{"formula": "Si", "sg": "Fd-3m", "case": "ordered alloy with Ge substituting for 1 of 32 Si atoms, charge-neutral Si31Ge cell with I-43m symmetry, sheared on the (111) plane in the [11-2] direction, remaining stresses relaxed to zero", "xc": "r2SCAN", "separation of the silicon–germanium neighbours most extended by the load when sheared to 0% strain [Å]": 2.393, "separation of the silicon–germanium neighbours most extended by the load when sheared to 1.4% strain [Å]": 2.397, "separation of the silicon–germanium neighbours most extended by the load when sheared to 3.5% strain [Å]": 2.402, "separation of the silicon–germanium neighbours most extended by the load when sheared to 7% strain [Å]": 2.410, "separation of the silicon–germanium neighbours most extended by the load when sheared to 10.5% strain [Å]": 2.418, "separation of the silicon–germanium neighbours most extended by the load when sheared to 14% strain [Å]": 2.426}